DFT results

In<sub>2</sub>O<sub>3</sub>(111) (bixbyite, clean surface), surface In atom (bonded to 4 O, and to 2 F of the adsorbate; 1.0 Å below the adsorbate-free surface's top heavy atom) beside reacted MoF6 (split into F5MoO (with O from the slab, on In) and F (on In)), coverage = 0.56/nm2
functional: r²SCAN ΔSCF on r²SCAN+rVV10 geometries
remark: its lab check passed, but had no case like this; other products may be lower
In 3d5/2 CLS relative to the substrate component: 0.43 eV
In 3d5/2 initial-state shift vs. the substrate line: 0.22 eV
In 3d5/2 final-state shift vs. the substrate line: 0.21 eV